DFT results

Calculations on the aqueous cleavage of the Si-Si bond of SiF-Si at a corner of a ten-atom cage cut from silicon and capped with H, as on a (111) face (a cluster model of silicon) by F⁻ (1 M etchant, 3 more waters treated explicitly, associative channel) with LC-ωPBE-D3(BJ)/SMD//B3LYP-D4 (remark: this method missed its lab check; rough, as its top isn't a saddle; B3LYP-D4 and ωB97M-V disagree, so the saddle may be misplaced) yield a Gibbs energy of activation at 25 °C taken as the largest increase from the reactants or any preceding minimum of 103.5 kJ mol⁻¹ and a lg(k/s⁻¹) per bond from Eyring theory at 25 °C and c(etchant) = 1 mol/L of -5.3.
Calculations on the reaction Ru(MeCp)2* + O* → Ru(cyclo[C(CH2)CHCHCHCH])(MeCp)* + OH* on Ru(0001) with harmonic transition-state theory on rev-vdW-DF2 (remark: this method missed its lab check on barriers) yield a log10 of the site-normalized forward rate constant in s⁻¹ at unit coverages, 200 °C of -1.1, a log10 of the site-normalized forward rate constant in s⁻¹ at unit coverages, 300 °C of 1.4, a log10 of the site-normalized forward rate constant in s⁻¹ at unit coverages, 400 °C of 3.2 and a common logarithm of the rate constant of the back reaction in s⁻¹ per site, at 300 °C and unit coverages of -9.6.
Calculations on interstitial H (charge 0; as H on metal; nearest metals Zn at 1.7 Å, In at 2.7 Å, In at 2.7 Å, In at 2.8 Å and In at 3.0 Å) in a-InGaZnO (In:Ga:Zn = 4:1:1) with HSE06 on r2SCAN geometries (remark: not checked against measurements; a learned potential made the glass; this form is never the stable one in HSE06) yield a standard deviation of the full EPR spectrum due to In, Ga and H hyperfine splittings of 19.4 mT, an RMS field spread σB of the whole In, Ga and H EPR hyperfine pattern about its center of gravity (largest single-nucleus contribution excluded) of 11.1 mT and an unpaired-spin participation ratio relative to the cell size (about 170 atoms) of 0.024.
With r²SCAN, we obtain for a Sn-for-Si substitution (Sn_Si) in beta-Si3N4 (total magnetization (μB): 0 for q = 0, 1 for q = -1) (remark: one charge is never the lowest (negative U); such energies were too low in their lab check) a vertical optical ionization energy, electron to the conduction band, initial charge state -1 of 2.24 eV and a vertical emission energy for radiative capture of a hole by the defect in charge state -1 of 2.75 eV.
With CCSD(T)//PBE0-D3(BJ), we obtain for the gas-phase reaction SnH2Cl2 → SnHCl2 + H a bond dissociation energy at 298 K (as an enthalpy) of 305.1 kJ mol⁻¹.
With rev-vdW-DF2//r2SCAN+rVV10, we obtain for SiHCl3 on Si(100)-(2×1) with each dimer atom capped by a single F (molecularly adsorbed at 0.85 per nm²) (remark: not checked against measurements; at best metastable, as a reacted form is lower in r2SCAN+rVV10) an adsorption energy E_ads (negative = exothermic) of -0.26 eV.
Calculations on Br on O's site in monoclinic HfO2 in P21/c (charge +1, on the O site with 3 Hf at 2.04 to 2.14 Å) with r²SCAN (remark: such values missed their lab check) yield an initial-state ΔEB(O 1s), defective minus perfect crystal, for a single atom 3.0 Å from the defect centre (lower signed value of 2 site types there) of 0.10 eV, an O 1s BE shift vs. defect-free bulk in the initial-state approximation (single atom 3.0 Å from the defect centre, higher-valued of 2 environments at this distance) of 0.40 eV, an O 1s EB(defective) − EB(pristine) in the initial-state picture for an atom 3.2 Å from the defect centre of 0.23 eV, an O 1s EB(defective) − EB(pristine) in the initial-state picture for an atom 3.9 Å from the defect centre of 0.40 eV, an O 1s EB(defective) − EB(pristine) in the initial-state picture for an atom 4.1 Å from the defect centre of 0.40 eV and an initial-state ΔEB(O 1s), defective minus perfect crystal, for a single atom 4.4 Å from the defect centre (lower signed value of 2 site types there) of 0.47 eV.
Calculations on an F atom (bonded to Mo; F-Mo 1.86 Å) of intact adsorbed MoF6 on bare (0001)-oriented cobalt surface (adsorbed at a surface density of 1.19 × 10¹⁴ per cm²) with r2SCAN ΔSCF on r2SCAN+rVV10 geometries (remark: its lab check passed, but had no case like this; at best metastable, as a reacted form is lower; a charge-transfer final state, so the main line may lie higher) yield a F 1s core-level binding energy relative to EF (calibrated against one experimental peak) of 683.08 eV.
Calculations on an H atom (neighbours In at 1.93 Å (which has 4 O), In at 1.97 Å (4 O); nearest O at 2.88 and 2.90 Å) at an O vacancy holding two H (charge +2; as one H on metal and a hydroxyl; the missing O was bonded to 3 In and 1 Zn; nearest metals In at 1.9 Å, In at 2.3 Å, Zn at 2.6 Å, In at 2.8 Å and In at 3.4 Å) in a-InGaZnO (In:Ga:Zn = 10:1:1) with LAK on r2SCAN geometries (remark: such values missed their lab check, which had only other elements; a learned potential made the glass) yield a ²H C_Q of 0.053 MHz and an electric-field-gradient (EFG) asymmetry η of 0.15.
Calculations on the reaction [C2F3O2]* + Ru(EtCp)2 → EtCp* + [C2F3O2]Ru(EtCp) (Ru(EtCp)2 = bis(ethylcyclopentadienyl)ruthenium) at a full inhibitor layer of CF3COOH (bound by CF3COOH + OH* → C2O2F3* + H2O; 3.4 per nm²), less one molecule per cell, on amorphous SiO2 film surface with an areal OH density of 4.1/nm² (cell footprint 1.45 nm²) with optB88-vdW//r2SCAN+rVV10 (remark: not checked against measurements; one patch of a glass that a learned potential made; the by-product is still bonded; the slab has a lower form) yield a ΔE (separated reactants → intermediate with by-product still attached) of 1.09 eV.
Calculations on Ni on In's site in bixbyite In2O3 in Ia-3 (on the In site with 6 O neighbours at a mean 2.18 Å, net spin 0 μB at charge +1 and 1 μB at charge 0) with DD-r2SCAN (remark: a lower electronic state was found; such values missed their lab check) yield a PL band width W(0 K) for electron capture by the +1 state of 0.50 eV.
With a mean-field microkinetic model on optB88-vdW//rev-vdW-DF2 (worse than guessing on published processes), we obtain for CoSi deposition on CoSi(100) (Co/Si termination) by thermal ALD cycles of CoCl2(tmeda)–SiCl4–H2 (doses: 10 Pa for 2 s then 100 Pa for 10 s then 100 Pa for 10 s, with 5 s purges, tmeda: tetramethylethylenediamine) (remark: this model missed its lab check; growth from the precursor alone may be false; the precursor already loosens a ligand as it lands; the model has no sink for the precursor's carbon, so any that stays limits growth) an ALD window start temperature (temperature scan 50 to 400 °C) of 150 °C.